We ran a collision-limit estimate on r2SCAN-D4//PBE0-D3(BJ) on the gas-phase reaction In(NMe2)2(OiPr) → In(NMe2)2 + OiPr (remark: not checked against measurements) and found that its log10 k∞ (s⁻¹), upper bound, 200 °C is -9.4, its log10 k∞ (s⁻¹), upper bound, 300 °C is -4.3 and its log10 k∞ (s⁻¹), upper bound, 400 °C is -0.6.
We ran a collision-limit estimate on ωB97M(2)//PBE0-D3(BJ) on the gas-phase reaction AlMe2Cl(SMe2) → AlMe2Cl + Me2S (remark: not checked against measurements) and found that its log10 k∞ (s⁻¹), upper bound, 200 °C is 9.0, its log10 k∞ (s⁻¹), upper bound, 300 °C is 10.7 and its log10 k∞ (s⁻¹), upper bound, 400 °C is 11.8.
When the gas-phase reaction Sc(NMe2)3 → Sc(NMe2)2 + NMe2 is calculated with a collision-limit estimate on ωB97M-V//PBE0-D3(BJ) (remark: not checked against measurements), the log10 k∞ (s⁻¹), upper bound, 200 °C is -20.4, the log10 k∞ (s⁻¹), upper bound, 300 °C is -13.4 and the log10 k∞ (s⁻¹), upper bound, 400 °C is -8.4.
When the gas-phase reaction Rh(iPr-amd)(C2H4)2 → Rh(C2H4)2 + iPr-amd (iPr-amd: N,N'-diisopropylacetamidinato) is calculated with a collision-limit estimate on PBE0-D3(BJ) (remark: not checked against measurements), the log10 k∞ (s⁻¹), upper bound, 200 °C is -11.9, the log10 k∞ (s⁻¹), upper bound, 300 °C is -6.2 and the log10 k∞ (s⁻¹), upper bound, 400 °C is -2.2.
We ran a collision-limit estimate on ωB97M-V//PBE0-D3(BJ) on the gas-phase reaction Re(CF3)(CO)5 → Re(CO)5 + CF3 (remark: not checked against measurements) and found that its log10 k∞ (s⁻¹), upper bound, 200 °C is -14.0, its log10 k∞ (s⁻¹), upper bound, 300 °C is -8.3 and its log10 k∞ (s⁻¹), upper bound, 400 °C is -4.3.
When the gas-phase reaction SiHCl3 → SiHCl2 + Cl is calculated with a collision-limit estimate on ωB97M(2)//PBE0-D3(BJ) (remark: not checked against measurements), the log10 k∞ (s⁻¹), upper bound, 200 °C is -33.6, the log10 k∞ (s⁻¹), upper bound, 300 °C is -24.7 and the log10 k∞ (s⁻¹), upper bound, 400 °C is -18.4.
We ran a collision-limit estimate on ωB97M(2)//PBE0-D3(BJ) on the gas-phase reaction SnMe3(OCH2CF3) → SnMe3 + OCH2CF3 (remark: not checked against measurements) and found that its log10 k∞ (s⁻¹), upper bound, 200 °C is -21.6, its log10 k∞ (s⁻¹), upper bound, 300 °C is -14.4 and its log10 k∞ (s⁻¹), upper bound, 400 °C is -9.3.
We ran a collision-limit estimate on ωB97M(2)//PBE0-D3(BJ) on the gas-phase reaction AlCl2(NHMe) → AlCl2 + NHMe (remark: not checked against measurements) and found that its log10 k∞ (s⁻¹), upper bound, 200 °C is -27.2, its log10 k∞ (s⁻¹), upper bound, 300 °C is -19.2 and its log10 k∞ (s⁻¹), upper bound, 400 °C is -13.6.
When the gas-phase reaction MnCp(CO)2(N2) → MnCp(CO)(N2) + CO is calculated with a collision-limit estimate on ωB97M-V//PBE0-D3(BJ) (remark: not checked against measurements; unsure, as CCSD(T) disagrees), the log10 k∞ (s⁻¹), upper bound, 200 °C is 2.1, the log10 k∞ (s⁻¹), upper bound, 300 °C is 5.1 and the log10 k∞ (s⁻¹), upper bound, 400 °C is 7.1.
We ran a collision-limit estimate on r2SCAN-D4//PBE0-D3(BJ) on the gas-phase reaction SiF3(NCO) → SiF3 + NCO (remark: not checked against measurements) and found that its log10 k∞ (s⁻¹), upper bound, 200 °C is -38.3, its log10 k∞ (s⁻¹), upper bound, 300 °C is -28.4 and its log10 k∞ (s⁻¹), upper bound, 400 °C is -21.5.
When the gas-phase reaction Nb(NtBu)(OH)3 → Nb(NtBu)(OH)2 + OH is calculated with a collision-limit estimate on ωB97M-V//PBE0-D3(BJ) (remark: not checked against measurements), the log10 k∞ (s⁻¹), upper bound, 200 °C is -34.6, the log10 k∞ (s⁻¹), upper bound, 300 °C is -25.2 and the log10 k∞ (s⁻¹), upper bound, 400 °C is -18.7.
We ran a collision-limit estimate on ωB97M(2)//PBE0-D3(BJ) on the gas-phase reaction [ZnClBr]2 → 2 ZnClBr (remark: not checked against measurements) and found that its log10 k∞ (s⁻¹), upper bound, 200 °C is 7.7, its log10 k∞ (s⁻¹), upper bound, 300 °C is 9.3 and its log10 k∞ (s⁻¹), upper bound, 400 °C is 10.5.